DFT results

Crystal; Symmetry; Functional; Remark; E_f [eV/atom]
Hf3N6Ta2W; P-6, no. 174; SevenNet-0 (machine-learned potential); -; -1.08
Ge2N4Si; P21/m, no. 11; PET-MAD-S 1.6+D3(BJ) (machine-learned potential); -; -0.61
Ge2O8SiSn; Immm, no. 71; PBE+D3; doubtful: it includes the strain energy of another functional's geometry; -1.86
GaHf2; I4/mcm, no. 140; TPSS; doubtful: it includes the strain energy of another functional's geometry; -0.45
In2Ga4AsSb5; Pm; r2SCAN+SOC; doubtful: it includes the strain energy of another functional's geometry; -0.22
Rb2Au2I3Cl3; P1; r2SCAN; -; -1.07
normal spinel In2MgS4; -; SevenNet-0 (machine-learned potential); -; -0.79
CaH4Mg; P21/m, no. 11; PBE; -; -0.35